## AlB2-type niobium diboride (P6/mmm)
rSCAN results
density of states within about 0.2 eV of the Fermi level: 0.341 states/eV per atom
mean Fermi velocity: 8.388 10⁵ m/s

## orthorhombic WSnO4
PBEsol results
formation energy: -1.9 eV per atom
experiment: WSnO4 (phase not stated): formation enthalpy = -1163 kJ/mol, or -2.009 eV/atom (298 K)